Simulation summary

A neutral V_N center in AgNCO (No. 160) (32-atom supercell, elemental reference states) was studied in SevenNet-0 (machine-learned potential) (remark: doubtful: the cell's symmetry or starting geometry may have kept it from a lower structure), where its ΔEf equals 1.16 eV.